DFT results

crystal & symmetry & case & experiment & method & remark & result \\
\hline
rhombohedral TiSiC2 & R3m & - & - & PET-OMAD-S (machine-learned potential) & - & c44 35.55 GPa; νH 0.329; isotropic aggregate VP 8.739 km s⁻¹; polycrystalline shear wave velocity 4.417 km s⁻¹; elastic-constant Debye temperature TD 650.5 K \\
LaTaO4 & Cmc21 & +4.5% shear strain between [100] and [010] & - & PET-OMAD-S+D3(BJ) (machine-learned potential) & - & energy relative to the unstrained structure 4.356 meV atom⁻¹; stress in shear 2.271 GPa \\
orthorhombic Fe2OF3 & Cmcm & (001) plane strained biaxially by +1% & - & LDA+U & not the ground state; doubtful & N(E) within ~0.4 eV of EF 0.308 states/eV per atom; DOS spin polarization near EF -100 % \\
trigonal ordered ZrSe0.5Te1.5 & P3m1 & P = 6 GPa & - & rVV10 & - & N(E) within ~0.2 eV of EF 0.459 states/eV per atom \\
rhombohedral PtSiCSn & R3m & in the PbSiCSn lattice & - & rev-vdW-DF2 & - & mean Fermi speed 5.946 10⁵ m/s \\
Li2SrTaNbO7 & Cmmm & - & - & GGA-PBEsol & - & cell parameter a 5.583 angstrom; cell length b 18.07 angstrom; c lattice constant 5.583 angstrom; crystal density 5.746 g/cm3; mean NN distance 2.028 angstrom \\
tetragonal CuGe2Sn3O6 & P4mm & - & - & HSE & doubtful: a missing or small moment may come from starting with too little spin, or none & largest local spin magnetic moment μ_spin 0.017 μB \\
hexagonal WPCl & P-6m2 & - & - & WC & - & N(E) within ~0.2 eV of EF 0.669 states/eV per atom \\
rhombohedral ordered Ta0.5Nb0.5C & R-3m & +1% strain applied along the [11-20] axis & - & GGA-PBEsol & - & N(E) within ~0.2 eV of EF 0.340 states/eV per atom; mean Fermi speed 7.571 10⁵ m/s; energy relative to the unstrained structure 1.686 meV atom⁻¹; uniaxial stress (tension positive) 5.030 GPa \\
tetragonal Ti2NiZn & P4/mmm & - & - & GGA-PBEsol & - & crystal density 6.524 g/cm3; mean NN distance 2.605 angstrom; cell parameter a 3.037 angstrom; c lattice constant 6.064 angstrom; mean bond length between the Ni site and its 14 nearest neighbours 2.776 angstrom \\
c-HfO2 & - & - & HfO2 (monoclinic, P21/c): formation enthalpy -1144.7 kJ/mol (298 K) & LAK & doubtful: it includes the strain energy of another functional's geometry & ΔHf -3.84 eV per atom \\
tetragonal W2MoO9 & P4/mmm & - & - & GGA-PBE & - & N(E) within ~0.4 eV of EF 0.120 states/eV per atom \\
stannite Cu2HgSiTe4 & I-42m & - & - & r²SCAN & - & volume 28.0 A^3/atom \\
trigonal ordered W0.5Mo0.5N & P3m1 & (0001) plane strained biaxially by -1.5% & - & GGA-PBE & - & cell parameter a 2.818 angstrom; c lattice constant 11.62 angstrom; crystal density 12.79 g/cm3; mean NN distance 2.154 angstrom; shortest N–neighbor distance in the first coordination shell 2.128 angstrom; largest N–ligand distance in the first coordination shell 2.246 angstrom \\
cubic ZrPd & Pm-3m & in the TiPd lattice & - & r²SCAN & - & mean NN distance 2.736 angstrom; mean bond length between the Zr site and its 8 nearest neighbours 2.736 angstrom \\
Pb2SiN2Cl2 & C2/m & - & - & rVV10 & - & volume 22.3 A^3/atom \\